DFT results

With HSE06 on r²SCAN geometries, we obtain for an O atom (neighbours Ga at 1.86 Å (which has 4 O), Ga at 1.87 Å (3 O), Ga at 1.94 Å (4 O); 3.0 Å from the defect) at an O vacancy holding two H (charge +1; as H2; the missing O was bonded to 1 Ga and 2 Zn; nearest metals Ga at 1.8 Å, Zn at 2.6 Å, Zn at 2.8 Å, In at 3.1 Å and Ga at 3.7 Å) in a-InGaZnO$_4$ at a low density of 4.75 g/cm³ (remark: not checked against measurements; a learned potential made the glass; the structure isn't a minimum in HSE06; this form is never the stable one in HSE06) a ¹⁷O isotropic hyperfine coupling constant of -44.7 MHz, a smallest-magnitude principal value of the ¹⁷O hyperfine tensor of -33.3 MHz, a ¹⁷O HFC tensor principal value of intermediate magnitude of -33.7 MHz and a principal value of A(¹⁷O) with the largest magnitude of -67.3 MHz.